When half-Heusler MgCuBi is calculated with SevenNet-0 (machine-learned potential) (remark: without LO-TO splitting), the highest zone-center phonon frequency is 164 cm⁻¹.
When InAlSb2 (P-4m2) is calculated with r2SCAN+rVV10, the volume is 31.9 Å³ per atom.
We ran r²SCAN on SrLaCuO<sub>4</sub> (strontium lanthanum copper oxide) (Fmm2) and found that its lattice constant a is 5.426 Å, its lattice constant b is 5.430 Å, its lattice constant c is 12.48 Å, its density is 6.394 g/cm³ and its mean distance to the nearest neighbour is 2.109 Å.
When AuAlTe<sub>2</sub> (gold aluminum telluride) (P-6m2) (P = 2 GPa) is calculated with DFT-LDA, the density of states within about 0.4 eV of the Fermi level is 0.433 states/eV per atom.
We ran r²SCAN on BaCa<sub>2</sub>PAs (P4mm) and found that its volume is 36.5 Å³ per atom.
We ran PET-OMat-S+D3(BJ) (machine-learned potential) on Ga<sub>2</sub>Al<sub>2</sub>BP<sub>5</sub> (R3m) (-3% [11-20] uniaxial strain) and found that its energy relative to the unstrained cell is 7.434 meV/atom and its uniaxial stress, positive in tension is -4.320 GPa.
When ilmenite-type NaBiO<sub>3</sub> is calculated with GLLB-SC, the mean electron effective mass is 0.52 electron masses.
We ran DFT-LDA on MoAg (Pm-3m) and found that its volume is 15.7 Å³ per atom.
We ran DFT-LDA on Ge8Si7C (Cm) (at 4 GPa) and found that its lattice constant a is 12.42 Å, its lattice constant b is 3.752 Å, its lattice constant c is 13.02 Å, its density is 4.392 g/cm³, its mean distance to the nearest neighbour is 2.236 Å and its shortest distance from Ge to its first shell of neighbours is 2.012 Å.
We ran DFT-LDA on Pb<sub>8</sub>SnSiGe<sub>2</sub> (I4/mmm) and found that its volume is 29.4 Å³ per atom.
When intermetallic CoAl (P-6m2) is calculated with GGA-PBE, the calculated band gap is 0.00 eV. In experiments on CoAl (Pm-3m), the band gap is 0 eV (metallic, no gap).
We ran GGA-PBEsol on Zr<sub>2</sub>Si<sub>3</sub>C<sub>3</sub>Sn<sub>2</sub> (P3m1) (P = 4 GPa) and found that its density of states within about 0.2 eV of the Fermi level is 0.512 states/eV per atom.
We ran HSE06@PBE on Al4PAs3 (Pmm2) (+0.75% biaxial strain in the (001) plane) and found that its calculated smallest direct gap is 2.037 eV.
We ran GGA-PBEsol on Pb5Sn5S6Te4 (Cm) and found that its shortest distance from Te to its first shell of neighbours is 3.015 Å and its longest distance from Te to its first shell of neighbours is 3.285 Å.
When ZrCoGeSi (Pm) is calculated with GGA-PBEsol, the formation energy is -0.45 eV per atom.
When intermetallic RhPd<sub>2</sub>Ni (Pmm2) (with the lattice vectors of CoPd<sub>2</sub>Ni) is calculated with DFT-LDA, the calculated band gap is 0.00 eV.